Simulation summary

DFT-PBEsol run on trigonal BaLaPd2P2 [P-3m1], (11-20) slab, 8.4 Å thick finished: electron work function = 3.54 eV